[RPA@r2SCAN] TaAu (P4/nmm): formation energy from the elements = -0.07 eV atom⁻¹
[DFT-r2SCAN] CsY2TlTe4 (P-6m2): formation energy from the elements = -1.47 eV atom⁻¹
[DFT (LDA)] Ag2InGaSe4 (I-4) (remark: doubtful: it includes the strain energy of another functional's geometry): formation energy from the elements = -0.35 eV atom⁻¹
[BEEF-vdW] Mg6NiPtPd4 (I4/mmm): formation energy from the elements = -0.66 eV atom⁻¹
[DFT-r2SCAN] BaSn2 (Pnma): formation energy from the elements = -0.65 eV atom⁻¹
[DFT-r2SCAN] In2GaNSb2 (P-4m2): formation energy from the elements = 0.07 eV atom⁻¹
[DFT-HSE06] Nb4Co (I4/m): formation energy from the elements = 0.15 eV atom⁻¹
[DFT-PBEsol] AlB2N2P (I-4m2): formation energy from the elements = -0.68 eV atom⁻¹